Computed values

Within HSE06 with independent particles, at 589 nm, TiGe$_2$O$_6$ [P4$_2$/mnm] (wavelength: 589) is found to have a refractive index at 589 nm, if that lies below the direct gap, on HSE06's bands of 2.11 and a birefringence at 589 nm, if that lies below the direct gap, on HSE06's bands of 0.137.

Within r2SCAN, a (110)-oriented surface of Ag$_2$AuGe$_2$Si$_3$P$_6$ [I$\bar{4}$2m] is found to have a surface energy of 1.1 J/m².

Within HSE06, KBaBiUO$_7$ [Imma] is found to have a magnetic moment of 0.0 μB per atom.

ScPtH [P4/mmm] was studied in PBEsol, where its volume equals 12 Å³ per atom.

Ti2Nb3Cu2 [I4/mmm] (spin-orbit: if heavy) was studied in anisotropic Eliashberg theory in r²SCAN, where its superconducting temperature by anisotropic Eliashberg theory in r2SCAN, with any correction for spin-orbit coupling equals 9.7 K.

Within AMSET without the carriers' screening of phonons (r²SCAN's bands fitted to HSE06's, with spin-orbit coupling), MgSb$_2$O$_4$ [P4$_2$/mbc] (temperature: 900, bands: hse06, carriers: holes, doping: 19) is found to have a Seebeck coefficient with 10¹⁹ holes per cm³ at 900 K by AMSET of 568 μV/K, a peak power factor with holes at 900 K by AMSET of 5.4 μW/(cm K²), a peak power factor with holes at 900 K by AMSET along the best axis of 6.0 μW/(cm K²), a ratio of the best axis's peak power factor with holes at 900 K by AMSET to the worst axis's at that doping of 1.4 and a peak figure of merit with holes at 900 K for an assumed lattice of 0.42.

trifluorosulfonium tetrafluoroborate [P31c] was studied in r²SCAN+rVV10, where its density equals 2.12 g/cm³, its energy above competing phases equals 21 meV/atom and its cohesive energy equals 4.06 eV/atom.

Within r²SCAN, with independent particles, Ba$_6$Ga$_2$O [P2$_1$/c] is found to have a film's extinction coefficient k at 193 nm of 1.03 and a film's refractive index n at 193 nm of 0.88.

CuMgPt2O6 [Cmmm] was studied in r²SCAN+U, where its bulk modulus equals 204 GPa.

VTcN$_4$H$_4$ [Pmma] was studied in r²SCAN+rVV10, where its formation energy equals -0.5 eV per atom.

A (10$\bar{1}$1)-oriented surface of TiNbN$_2$ [P6$_3$/mmc] was studied in PBEsol, where its surface energy equals 2.2 J/m².

VRhGe [F$\bar{4}$3m] (temperature: 300, grain: 20) was studied in r²SCAN+rVV10, where its lattice thermal conductivity in its best direction at 300 K by the Boltzmann equation in r2SCAN equals 29.79 W/(m K), its mean lattice thermal conductivity with one isotope of each element at 300 K by the Boltzmann equation in r2SCAN equals 31.04 W/(m K), its share of the heat-carrying phonons' scattering that is by four-phonon collisions at 300 K by the Boltzmann equation in r2SCAN equals 4.1 %, its free path beyond which half of the heat is carried at 300 K by the Boltzmann equation in r2SCAN equals 100.6 nm, its lattice thermal conductivity along a at 300 K by the Boltzmann equation in r2SCAN equals 29.79 W/(m K) and its lattice thermal conductivity along b at 300 K by the Boltzmann equation in r2SCAN equals 29.79 W/(m K).

Ba2PdF6 [Cmce] was studied in HSE06, where its calculated band gap equals 4.1 eV.

Within PBEsol, Ti2O2N [C2/m] is found to have a volume of 10 Å³ per atom.

Within r2SCAN, NaW$_3$O$_8$ [Pmma] is found to have a width of the clear window above the lowest plasmon of 1.20 eV, a width of the hyperbolic range of photon energy of 0.00 eV, a chroma C* of 36, a lightness L* of 80, a redness a* of -7 and a yellowness b* of 35.

Within r²SCAN's bands fitted to HSE06's (with spin-orbit coupling), NaSb$_5$Te$_8$ [P2/m] (temperature: 600, bands: hse06, carriers: holes, doping: 19) is found to have a band gap of the bands used, in HSE06 with spin-orbit coupling of 0.34 eV.

Within r2SCAN, CoAlB4 [Cmmm] (no spin) is found to have a volume of 8 Å³ per atom.

La$_3$BeTiTe$_3$S$_4$ [P6$_3$] was studied in r2SCAN, where its volume equals 26 Å³ per atom.

Within r2SCAN, GaAlO3 [R32] (remark: the crystal is unstable) is found to have an energy given off in reacting with ice of 0.51 eV per molecule.

ThSi2 [I41/amd] was studied in r2SCAN, where its width of the hyperbolic range of photon energy equals 0.00 eV, its chroma C* equals 8, its lightness L* equals 83, its redness a* equals 4, its yellowness b* equals 7 and its least plasma energy over polarisations equals 5.50 eV.

Within phonons alone in PBEsol, at 300 K, Sr$_7$LaO$_8$ [Fm$\bar{3}$m] is found to have a mean free path of electrons at 300 K of 10.3 nm.

CsCl-type ScCu was studied in r2SCAN, where its root-mean-square Fermi velocity equals 5.73 10⁵ m/s, its plasma frequency along a equals 5.60 eV, its plasma frequency along b equals 5.60 eV and its plasma frequency along c equals 5.60 eV.

Within r²SCAN+rVV10, Tl$_2$TiOS$_2$ [P2$_1$/c] is found to have a formation energy of -1.4 eV per atom.

Within r²SCAN+rVV10, Cs$_2$GeCl$_2$F$_2$ [Fmm2] is found to have a shear modulus of 7 GPa and a Young's modulus of 19 GPa.

scandium tribromide [R$\bar{3}$c] was studied in r²SCAN+rVV10, where its bulk modulus equals 30 GPa.

MnCr$_2$O$_6$ [P4$_2$/mnm] was studied in r2SCAN, where its formation energy equals -2.1 eV per atom.

W$_{12}$O$_{32}$N [Amm2] was studied in r2SCAN, where its magnetic moment equals 0.0 μB per atom.

The (111) surface of ZnFeS2 [P-4m2] was studied in r2SCAN, where its surface energy equals 0.8 J/m².

Li$_2$AlB$_2$ [R$\bar{3}$m] was studied in r²SCAN+rVV10, where its volume equals 12 Å³ per atom.

Within r²SCAN+rVV10, LiW$_2$O$_4$I$_2$Br$_3$ [C2/c] is found to have a magnetic moment of 0.0 μB per atom.

BaN$_4$ [Pnma] was studied in r2SCAN (remark: the magnetic order is undecided), where its largest atomic moment equals 0.10 μB, its magnetisation equals 0.00 T, its size of the spin polarisation at Fermi level equals 37 % and its lead of parallel spins over the best other order equals 4 meV per magnetic atom.

Within r2SCAN, Pd$_5$BH$_4$ [I4] is found to have a bulk modulus of 145 GPa.